one N2 molecule on free-standing pristine graphene, at the transition state for passing through by r2SCAN+rVV10 (remark: bonds of the sheet break open; the gas bonds to the opening on its way, and may stay there) -> highest harmonic wavenumber of the guest with the sheet frozen 1491 1/cm, 2nd highest harmonic vibrational frequency of the guest (sheet fixed) 1313 1/cm, 3rd largest harmonic wavenumber from the guest-only partial Hessian (sheet fixed) 1234 1/cm, 4th largest harmonic eigenfrequency of the guest with the host lattice fixed 896 1/cm, 5th largest harmonic eigenfrequency of the guest with the host lattice fixed 546 1/cm, real wavenumber along the path with the sheet held still 234 cm-1
initially bare amorphous Al2O3, after replacing 14.4 O per nm² by S, 1.11 nm² cell by r2SCAN+rVV10 (remark: a rebuilt layer, which a real surface needn't reach; one patch of a glass that a learned potential made; the slab may be too thin) -> mean q_Bader of added S (bound to 3 Al, at least one of them > 0.6 Å above the S) -1.60 e, average distance between added S and its bonded Al neighbors (3 in all, at least one more than 0.6 Å above it) 2.292 angstrom
atomic N adsorbed on GaN(0001), with H on three in four of the top Ga atoms, 0.95/nm² coverage by r2SCAN+rVV10 (remark: the slab has an unscreened polarization field; at best metastable, as a reacted form is lower in r2SCAN+rVV10; a bond of the surface opens) -> adsorption-induced deformation energy of the surface 2.27 eV, adsorbate-surface interaction energy E_int at the adsorbed geometry -3.70 eV, nonlocal dispersion contribution to the adsorption energy -0.11 eV, ΔZPE_ads 0.11 eV, highest adsorbate harmonic frequency 1049 1/cm
bare α-quartz SiO2(0001) closed by siloxane bridges, etch step (*O)2SiF2 + HCl(g) → (*O)SiClF2 + *OH (HCl breaking the Si-O back bond; once the site has reacted with 2 HF), simulation cell of 1.44 nm² by r2SCAN+rVV10 -> Si-Cl distance at the transition state (a bond that the reaction forms) 2.43 Å, O-H distance at the transition state (a bond that the reaction forms) 1.19 Å, chlorine–hydrogen separation in the transition state for the bond that breaks 1.57 angstrom, silicon–oxygen separation in the transition state for the bond that breaks 1.77 angstrom, lower limit for the imaginary reaction-coordinate frequency of the activated complex 592 1/cm
(10-10)-oriented LaCl3 surface, reaction La(CH3COO)3* → La vacancy + La(CH3COO)3(g) at a top La atom (originally bonded to 8 Cl), surface area of 1.96 nm² per cell by r2SCAN+rVV10 (remark: not checked against measurements) -> ΔE_des of the etch product 5.18 eV
gaseous Ge(dmamp), name: (1-dimethylamino-2-methyl-2-propoxo)germanium by G0W0@ωB97X-D3(BJ)//ωB97X-D3(BJ) (remark: not checked against measurements) -> binding energy of occupied level 25, counted from the highest, with levels of like energy grouped 24.6 eV, binding energy of occupied level 26, counted from the highest, with levels of like energy grouped 29.1 eV, binding energy of occupied level 27, counted from the highest, with levels of like energy grouped 29.1 eV, binding energy of occupied level 28, counted from the highest, with levels of like energy grouped 30.0 eV
HfZrO4 (space group Pc), Ta on Hf's site next to a vacancy of O, an ordered alloy, in its lowest form at each charge by r²SCAN (remark: not checked against measurements) -> relaxation volume in charge state +3 with the Fermi level at the valence band maximum -0.1 Å3, relaxation volume for q = +3, EF at the CBM 6.1 Å3, formation energy shift per percent of tensile biaxial (001) strain, q = +3, at EF = EV -85 meV/%, strain derivative of the defect formation energy under uniaxial tension along [100], charge state +3, Fermi level at the VBM -74 meV/%
homogeneous gas reaction in which NbH2F3 and AlH3 swap ligands to yield NbH3F2 and AlH2F by transition-state theory with Eckart tunneling on CCSD(T)//ωB97X-D3(BJ) (remark: not checked against measurements; in ωB97M-V at 300 °C it's limited by collisions, so only an upper bound; overstated, as the saddle lies below the reactants; its basis overbinds saddles with such heavy atoms, so the barrier is probably too low) -> base-10 logarithm of the limiting high-pressure rate constant k∞ in cm³ molecule⁻¹ s⁻¹ at 100 °C -9.4, base-10 logarithm of the limiting high-pressure rate constant k∞ in cm³ molecule⁻¹ s⁻¹ at 200 °C -9.3, base-10 logarithm of the limiting high-pressure rate constant k∞ in cm³ molecule⁻¹ s⁻¹ at 300 °C -9.3, base-10 logarithm of the limiting high-pressure rate constant k∞ in cm³ molecule⁻¹ s⁻¹ at 400 °C -9.2